Simulation summary

compound	symmetry	case	method	remark	result
Na4InIr3S8	R-3m	193Ir Mössbauer spectrum	r²SCAN	-	ΔEQ(Ir) 1.59 mm/s; electric field gradient Vzz at Ir 10.3 ×10²¹ V/m²; quadrupole asymmetry parameter for iridium 0.15
amorphous aluminum lanthanum silicon oxynitride (La/(Al+La+Si) = 0.26, Si/(Al+La+Si) = 0.12, N/(N+O) = 0.17)	-	-	r²SCAN+U with HSE06's shift	a learned potential made the glass	calculated Tauc gap 5.095 eV; refractive index at 633 nm 1.853
CrMnRuGe	I-4m2	-	r²SCAN	-	DOS(EF) 0.39 per eV per atom
alpha-vanadium pentoxide	Pmmn	Vac_O, Wyck. 4e, frac. coords [0.25, 0.1, 0.49]	DD-RSH-CAM	further charges may be stable	ZPL for capture of a valence-band hole (initial charge state +1) 1.92 eV; lattice relaxation energy for hole capture by the +1 charge state 0.99 eV; lower bound on the HR factor for hole capture at charge +1 10.5; classical energy barrier for hole capture by multiphonon emission at charge +1 0.22 eV; luminescence peak if a centre of charge +1 captures a hole radiatively 0.93 eV